r2SCAN predicts that monoclinic Ti3SnO7 (space group P21/m, #11) has a density of 4.71 g/cc. r2SCAN+rVV10 predicts that orthorhombic Y7Te2 (space group Pnma, #62) has a density of 5.22 g/cc. r2SCAN gives tetragonal CsCuF4 (space group I4/mcm, #140) a density of 3.84 g/cc. r2SCAN predicts that HgCdO2 (space group C2/m) has a density of 8.83 g/cc. r2SCAN predicts that orthorhombic Mg3Ga4 (space group Immm, #71) (remark: elastically unstable) has a density of 4.53 g/cc. r2SCAN+rVV10 gives YAsOSe2 (space group P4/nmm) a density of 5.51 g/cc. r2SCAN predicts that Sr2ScSbO6 (space group C2/m) has a density of 5.58 g/cc. Experiment gives Sr2ScSbO6 (tetragonal) a density of 5.49 g/cm³. r2SCAN gives Sm3SbO3 (space group C2/m) (remark: 4f levels left out) a density of 7.37 g/cc. r2SCAN predicts that Hf (space group Im-3m) (remark: elastically unstable) has a density of 13.4 g/cc. In experiments on it, the density is 12.61 g/cm³ (bcc, 2273 K). r2SCAN predicts that monoclinic NiAu6 (space group C2/m, #12) (remark: elastically unstable) has a density of 17.5 g/cc. r2SCAN+rVV10 predicts that hexagonal WTe2 (tungsten ditelluride) (space group P-6m2, #187) has a density of 9.15 g/cc. When WTe2 (orthorhombic, Pmn21) is measured, the density is 9.43 g/cm³ (298 K). r2SCAN+rVV10 predicts that tetragonal SO2F2 (sulfuryl fluoride) (space group P41212, #92) has a density of 2.39 g/cc.